Calculated properties

According to r2SCAN+rVV10, cubic zinc peroxide has a density of 5.65 g/cm³, a decomposition energy ΔEd (compound minus competing phases) of 185 meV/atom and a cohesive energy per atom of 3.41 eV/atom. In the lab, it shows a density of 5.5 g/cm³.
At the DFT (r2SCAN) level, hexagonal Bi2Pd6As in P-62m shows a net magnetic moment μ of 0.00 μB/atom.